First-principles data

Formula & System & Method & Remark & Common logarithm of the zero-point-corrected back-reaction rate in s⁻¹ at 125 °C & Common logarithm of the zero-point-corrected back-reaction rate in s⁻¹ at 400 °C \\
\hline
a regular Si-Si bond near the interface of SiO2 on Si(001) & 0.2 Å into the amorphous SiO2 from interface 2, total charge 0, reaction: Si-Si + HCl → Si-Cl + H-Si & HISS + transition-state theory with a kT/h prefactor & one path at one site in one model; an end point may not be fully relaxed; more than one step, with one saddle converged; the path dips below its end; not checked against measurements & 1.3 & 6.3 \\
V_O defect in the vicinity of the interface between HfO$_2$/SiO$_2$ and Si$_{0.75}$Ge$_{0.25}$(001) coherently strained to Si & 0.3 Å into the Si0.75Ge0.25 from interface 1, the upper (001) face of Si0.75Ge0.25 against SiO2, total charge +1, reaction: Si-H-Si → Si-Si + H on a nearby anion & r²SCAN + transition-state theory with a kT/h prefactor & one path at one site in one model; the products have a lower arrangement; not checked against measurements & -1.8 & 4.4 \\
near-interfacial V_O in an amorphous Al$_2$O$_3$/InGa$_3$Zn$_2$O$_8$ bilayer, both layers amorphous & 2.0 Å into the amorphous Al2O3 from interface 1, total charge +1, reaction: H in the O vacancy → the vacancy + H on a nearby anion & HISS + transition-state theory with a kT/h prefactor & one path at one site in one model; the products have a lower arrangement; not checked against measurements & 1.8 & 6.5 \\
a regular Si-O bond near the interface of amorphous SiO2 on amorphous InGaZnO4 & 0.1 Å into the amorphous InGaZnO4 from interface 2, total charge 0, reaction: Si-O + H2O → Si-OH + H-O & r²SCAN + transition-state theory with a kT/h prefactor & one path at one site in one model; the products have a lower arrangement; not checked against measurements & 1.0 & 6.1 \\
regular Hf-O bond near the a-HfO$_2$/a-InGaZn$_4$O$_7$ interface & 0.9 Å into the amorphous HfO2 from interface 1, total charge 0, reaction: Hf-O + H2 → Hf-H + H-O & HISS + transition-state theory with a kT/h prefactor & one path at one site in one model; not checked against measurements & 1.2 & 6.2 \\
regular Si-O bond near the interface of SiO2 on Si0.75Ge0.25(001) strained to Si & 0.6 Å into the Si0.75Ge0.25 from interface 1, total charge 0, reaction: Si-O + H2 → Si-H + H-O & HSE06 + transition-state theory with a kT/h prefactor & one path at one site in one model; not checked against measurements & 6.1 & 9.1 \\
an O vacancy near the interface of amorphous Al2O3 on amorphous InGaZn4O7 & 2.1 Å into the amorphous Al2O3 from interface 2, total charge +1, reaction: H in the O vacancy → the vacancy + H on a nearby anion & r²SCAN + transition-state theory with a kT/h prefactor & one path at one site in one model; not checked against measurements & 1.7 & 6.5 \\
As dangling bond (back-bonds to one As, one Ga and one In) near Al$_2$O$_3$ on In$_{0.5}$Ga$_{0.5}$As(001) with an As-terminated surface & 1.4 Å into the In0.5Ga0.5As from interface 2, the lower As-terminated (001) face of In0.5Ga0.5As against Al2O3, total charge 0, reaction: As-H → bare As + H in a nearby bond & r²SCAN + transition-state theory with a kT/h prefactor & one path at one site in one model; the bonds that change differ from those named; not checked against measurements & -3.2 & 3.6 \\
near-interface regular oxygen atom, a-Al$_2$O$_3$ on a-InGaZnO$_4$ & 3.2 Å into the amorphous Al2O3 from interface 1, total charge +1, reaction: O-H → H on another O, sought towards the channel's middle & r²SCAN + transition-state theory with a kT/h prefactor & one path at one site in one model; the products have a lower arrangement; not checked against measurements & 5.6 & 8.8 \\
Si2=N• dangling bond near the Si$_3$N$_4$/polar Al$_{0.25}$Ga$_{0.75}$N interfaces & 4.8 Å into the amorphous Si3N4 from interface 2, the N face, (000-1), of Al0.25Ga0.75N against Si3N4, total charge 0, reaction: N• + H2 → N-H + H & HISS + transition-state theory with a kT/h prefactor & one path at one site in one model; not checked against measurements & 5.7 & 8.9 \\